Ni2Ca2Si (Fdd2) was studied in r2SCAN meta-GGA, where its resistivity times mean free path along worst axis equals 67.3 ×10⁻¹⁶ Ω m². NaAgN2O6 (C2/c) was studied in r2SCAN meta-GGA, where its volume equals 13 Å³/atom. Within r2SCAN meta-GGA, RhK2H2F8 (P21/c) is found to have an electrons per atom (filled shells, K 3p) of 6.0, a band centre from the valence band top (filled shells, K 3p) of -10.87 eV, an electrons per atom (filled shells, Rh 4d) of 6.6, a band centre from the valence band top (filled shells, Rh 4d) of -3.18 eV, an electrons per atom (filled shells, H 1s) of 0.3 and a band centre from the valence band top (filled shells, H 1s) of -7.19 eV. La2Pt3Ga (Fmmm) was studied in r2SCAN meta-GGA, where its width of hyperbolic range equals 0.00 eV and its mean interband ε2 from 800 to 2500 nm equals 40. Within r2SCAN meta-GGA, RbNH2SO3 (Pbca) is found to have a calculated least direct gap of 6.16 eV. Na3UNp2N6 (C2/m) was studied in r2SCAN meta-GGA, where its site moments (U) equals 0.20 μB and its site moments (Np) equals 2.26 μB. Within r2SCAN+rVV10, SrGeBi (Cmcm) is found to have a mean Bader charge (Sr) of 1.36 e, a mean Bader charge (Ge) of -0.93 e and a mean Bader charge (Bi) of -0.43 e. GaSiSe3 (P-31m) was studied in r2SCAN+rVV10, where its hole mass (in the ab plane) equals 1.8 m_e and its hole mass (along c) equals 0.55 m_e. Ba6Au5Bi (Immm) was studied in r2SCAN meta-GGA, where its electrons per atom (filled shells, Bi 6p) equals 4.8 and its band centre from the Fermi level (filled shells, Bi 6p) equals -1.74 eV. TlLi2 (Cmcm) was studied in r2SCAN meta-GGA, where its resistivity times mean free path along worst axis equals 20.6 ×10⁻¹⁶ Ω m². Within r2SCAN+U, GeVO4 (I-4) is found to have a mean spins with what they induce (V) of 1 μB. Ti6FeIn2 (Amm2) was studied in r2SCAN meta-GGA, where its electrons per atom (filled shells, Ti 3d) equals 2.9, its band centre from the Fermi level (filled shells, Ti 3d) equals -1.23 eV, its electrons per atom (filled shells, Fe 3d) equals 6.9, its band centre from the Fermi level (filled shells, Fe 3d) equals -2.11 eV, its electrons per atom (filled shells, In 5s) equals 1.2 and its band centre from the Fermi level (filled shells, In 5s) equals -5.83 eV.